DFT results

r²SCAN run on Pd-Au-Zn-Ga compound PdAuZnGa (F-43m, no. 216) finished: 4d-projected electron count per Pd site in the occupied bands = 9.5, occupied Pd 4d band center relative to the Fermi level = -3.34 eV, 5d-projected electron count per Au site in the occupied bands = 9.6, occupied Au 5d band center relative to the Fermi level = -5.53 eV, 3d-projected electron count per Zn site in the occupied bands = 10, occupied Zn 3d band center relative to the Fermi level = -7.92 eV
r²SCAN run on Sr2CuZnO2Se2 (P3m1, no. 156) finished: 3d-projected electron count per Cu site in the occupied bands = 9.5, occupied Cu 3d band center relative to the Fermi level = -2.38 eV, 3d-projected electron count per Zn site in the occupied bands = 10, occupied Zn 3d band center relative to the Fermi level = -6.13 eV, 2p-projected electron count per O site in the occupied bands = 5.3, occupied O 2p band center relative to the Fermi level = -2.10 eV
r²SCAN run on Ni2TiGa (P63/mmc) finished: 4p-projected electron count per Ga site in the occupied bands = 2.8, occupied Ga 4p band center relative to the Fermi level = -3.52 eV
r²SCAN run on ThNCl (P4/nmm, no. 129) finished: 6d-projected electron count per Th site in the occupied bands = 1.8, VBM-referenced center of mass of the occupied Th 6d partial DOS = -2.91 eV, 5f-projected electron count per Th site in the occupied bands = 0.7, VBM-referenced center of mass of the occupied Th 5f partial DOS = -1.39 eV, 2p-projected electron count per N site in the occupied bands = 3.8, VBM-referenced center of mass of the occupied N 2p partial DOS = -1.42 eV
r²SCAN run on Sc-Ag-Au-Ga compound Sc4AgAuGa2 (R-3m, no. 166) finished: 3d-projected electron count per Sc site in the occupied bands = 1.8, occupied Sc 3d band center relative to the Fermi level = -2.08 eV, 4d-projected electron count per Ag site in the occupied bands = 9.7, occupied Ag 4d band center relative to the Fermi level = -5.38 eV, 5d-projected electron count per Au site in the occupied bands = 9.6, occupied Au 5d band center relative to the Fermi level = -5.33 eV
r²SCAN run on Ra2ScO3Cl (P4/nmm, no. 129) finished: 3d-projected electron count per Sc site in the occupied bands = 1.3, VBM-referenced center of mass of the occupied Sc 3d partial DOS = -1.72 eV, 2p-projected electron count per O site in the occupied bands = 5.2, VBM-referenced center of mass of the occupied O 2p partial DOS = -1.27 eV, 3p-projected electron count per Cl site in the occupied bands = 5.8, VBM-referenced center of mass of the occupied Cl 3p partial DOS = -2.71 eV
r²SCAN run on ZrPdAs (Pmmn) finished: 4d-projected electron count per Zr site in the occupied bands = 3.1, occupied Zr 4d band center relative to the Fermi level = -2.87 eV, 4d-projected electron count per Pd site in the occupied bands = 9.2, occupied Pd 4d band center relative to the Fermi level = -4.00 eV, 4s-projected electron count per As site in the occupied bands = 1.5, occupied As 4s band center relative to the Fermi level = -12.65 eV
r²SCAN+rVV10 run on C7H8ClNOZn (P212121) finished: 2p-projected electron count per N site in the occupied bands = 3.7, VBM-referenced center of mass of the occupied N 2p partial DOS = -4.62 eV, 1s-projected electron count per H site in the occupied bands = 0.7, VBM-referenced center of mass of the occupied H 1s partial DOS = -5.30 eV, 3d-projected electron count per Zn site in the occupied bands = 10, VBM-referenced center of mass of the occupied Zn 3d partial DOS = -4.52 eV
r²SCAN run on Zr-Ir-Pt-Zn compound ZrIrPtZn (I-4m2, no. 119) finished: 4d-projected electron count per Zr site in the occupied bands = 3.2, occupied Zr 4d band center relative to the Fermi level = -3.28 eV, 5d-projected electron count per Ir site in the occupied bands = 8.2, occupied Ir 5d band center relative to the Fermi level = -2.78 eV, 5d-projected electron count per Pt site in the occupied bands = 9.0, occupied Pt 5d band center relative to the Fermi level = -3.93 eV
r²SCAN run on Cu4NiSi2S7 (P1, no. 1) finished: 3d-projected electron count per Cu site in the occupied bands = 9.7, VBM-referenced center of mass of the occupied Cu 3d partial DOS = -2.05 eV, 3d-projected electron count per Ni site in the occupied bands = 8.5, VBM-referenced center of mass of the occupied Ni 3d partial DOS = -2.79 eV, 3p-projected electron count per Si site in the occupied bands = 2.2, 3p-projected electron count per S site in the occupied bands = 4.8
r²SCAN+rVV10 run on Cs2LiTlBr5 (Cmc21) finished: 5p-projected electron count per Cs site in the occupied bands = 6.0, occupied Cs 5p band center relative to the Fermi level = -7.50 eV, 6s-projected electron count per Tl site in the occupied bands = 1.5, occupied Tl 6s band center relative to the Fermi level = -5.15 eV, 6p-projected electron count per Tl site in the occupied bands = 1.2, 4p-projected electron count per Br site in the occupied bands = 5.6
r²SCAN run on strontium nitride (SrN) (C2/m, no. 12) finished: 2p-projected electron count per N site in the occupied bands = 4.3, VBM-referenced center of mass of the occupied N 2p partial DOS = -2.37 eV
r²SCAN run on LaNiRhGaP (P4/nmm, no. 129) finished: 5d-projected electron count per La site in the occupied bands = 2.2, occupied La 5d band center relative to the Fermi level = -2.94 eV, 4f-projected electron count per La site in the occupied bands = 0.2, occupied La 4f band center relative to the Fermi level = -1.99 eV, 3d-projected electron count per Ni site in the occupied bands = 8.9, occupied Ni 3d band center relative to the Fermi level = -1.91 eV
r²SCAN+rVV10 run on Sr2Sn2As2P (C2/m, no. 12) finished: 5s-projected electron count per Sn site in the occupied bands = 1.5, occupied Sn 5s band center relative to the Fermi level = -7.87 eV, 5p-projected electron count per Sn site in the occupied bands = 2.4, 4s-projected electron count per As site in the occupied bands = 1.7, occupied As 4s band center relative to the Fermi level = -10.96 eV, 4p-projected electron count per As site in the occupied bands = 4.2
r²SCAN run on Ta-Nb-W compound TaNb2W (P4/mmm, no. 123) finished: 5d-projected electron count per Ta site in the occupied bands = 3.9, occupied Ta 5d band center relative to the Fermi level = -1.65 eV, 4d-projected electron count per Nb site in the occupied bands = 4.3, occupied Nb 4d band center relative to the Fermi level = -1.90 eV, 5d-projected electron count per W site in the occupied bands = 4.9, occupied W 5d band center relative to the Fermi level = -1.95 eV
r²SCAN run on Mg-Cu compound MgCu5 (R32, no. 155) finished: 3d-projected electron count per Cu site in the occupied bands = 9.8, occupied Cu 3d band center relative to the Fermi level = -3.07 eV
r²SCAN+rVV10 run on cesium gold plutonium selenide (CsAuPuSe3) (Cmcm, no. 63) finished: 5p-projected electron count per Cs site in the occupied bands = 6.0, VBM-referenced center of mass of the occupied Cs 5p partial DOS = -8.41 eV, 5d-projected electron count per Au site in the occupied bands = 9.5, VBM-referenced center of mass of the occupied Au 5d partial DOS = -3.83 eV, 6d-projected electron count per Pu site in the occupied bands = 2.4, 5f-projected electron count per Pu site in the occupied bands = 5.2
r²SCAN run on Ag3Zn2Al2 (P-1) finished: 4d-projected electron count per Ag site in the occupied bands = 9.8, occupied Ag 4d band center relative to the Fermi level = -5.50 eV, 3d-projected electron count per Zn site in the occupied bands = 10, occupied Zn 3d band center relative to the Fermi level = -7.86 eV, 3p-projected electron count per Al site in the occupied bands = 2.7, occupied Al 3p band center relative to the Fermi level = -4.12 eV
r²SCAN+rVV10 run on RbLaTeSe (R3m, no. 160) finished: 4p-projected electron count per Rb site in the occupied bands = 6.0, VBM-referenced center of mass of the occupied Rb 4p partial DOS = -10.62 eV, 5d-projected electron count per La site in the occupied bands = 1.8, 4f-projected electron count per La site in the occupied bands = 0.2, VBM-referenced center of mass of the occupied La 4f partial DOS = -0.82 eV, 5s-projected electron count per Te site in the occupied bands = 1.7
r²SCAN run on lanthanum iridium silicide (La3IrSi2) (Pnma, no. 62) finished: 5d-projected electron count per La site in the occupied bands = 2.1, occupied La 5d band center relative to the Fermi level = -2.12 eV, 4f-projected electron count per La site in the occupied bands = 0.2, occupied La 4f band center relative to the Fermi level = -1.58 eV, 5d-projected electron count per Ir site in the occupied bands = 7.9, occupied Ir 5d band center relative to the Fermi level = -2.86 eV
r²SCAN+U run on Fe2(HPO3)3 (P63/m, no. 176) finished: 3d-projected electron count per Fe site in the occupied bands = 5.6, VBM-referenced center of mass of the occupied Fe 3d partial DOS = -5.49 eV, 1s-projected electron count per H site in the occupied bands = 1.0, VBM-referenced center of mass of the occupied H 1s partial DOS = -3.56 eV, 3p-projected electron count per P site in the occupied bands = 1.4, VBM-referenced center of mass of the occupied P 3p partial DOS = -5.08 eV
r²SCAN run on potassium tantalum tungsten oxide (K2Ta3WO12) (R-3m, no. 166) finished: 3p-projected electron count per K site in the occupied bands = 6.0, occupied K 3p band center relative to the Fermi level = -12.13 eV, 5d-projected electron count per Ta site in the occupied bands = 2.3, occupied Ta 5d band center relative to the Fermi level = -3.43 eV, 5d-projected electron count per W site in the occupied bands = 3.0, occupied W 5d band center relative to the Fermi level = -4.16 eV
r²SCAN run on Mg-Rh-Cu compound Mg5Rh4Cu (P4/mmm, no. 123) finished: 4d-projected electron count per Rh site in the occupied bands = 8.9, occupied Rh 4d band center relative to the Fermi level = -1.80 eV, 3d-projected electron count per Cu site in the occupied bands = 9.9, occupied Cu 3d band center relative to the Fermi level = -3.19 eV
r²SCAN run on Sr-Pd-In compound Sr6Pd2In (Immm, no. 71) finished: 4d-projected electron count per Pd site in the occupied bands = 9.7, occupied Pd 4d band center relative to the Fermi level = -2.73 eV, 5s-projected electron count per In site in the occupied bands = 1.7, occupied In 5s band center relative to the Fermi level = -5.04 eV, 5p-projected electron count per In site in the occupied bands = 3.4, occupied In 5p band center relative to the Fermi level = -0.99 eV